anti-CdI2-type Ti2O, -2% uniaxial strain along [1-100]
functional: r²SCAN
density of states N(E) averaged over approximately EF ± 0.2 eV: 0.332 states/eV per atom
average Fermi velocity: 4.144 10⁵ m/s
strain-induced change in total energy: 4.582 meV per atom
applied uniaxial stress (σ > 0 for tension): -5.941 GPa

Ta-Al compound Ta2Al (P6_3/mmc)
functional: HSE06
density of states N(E) averaged over approximately EF ± 0.2 eV: 0.443 states/eV per atom

W-Ru-Al compound WRuAl2 (Ama2), on the lattice of WRuIr2
functional: r²SCAN
remark: doubtful
density of states N(E) averaged over approximately EF ± 0.2 eV: 0.540 states/eV per atom

niobium zirconium carbide (NbZr3C4) (Pmmm), on the lattice of NbTi3C4
functional: LDA
density of states N(E) averaged over approximately EF ± 0.2 eV: 0.233 states/eV per atom